First-principles data

orthorhombic Zr2VCrGe2 (No. 71) by SevenNet-0 (machine-learned potential) => volume 16.7 Å³/atom
orthorhombic SnGeSSe (No. 31) by vdW-DF3-opt1 => volume 23.3 Å³/atom
AuLaO2 (R-3m) by r2SCAN => volume 19.4 Å³/atom
rhombohedral Sn3Si3N8 (No. 166) by MACE-MPA-0 (machine-learned potential) => volume 10.9 Å³/atom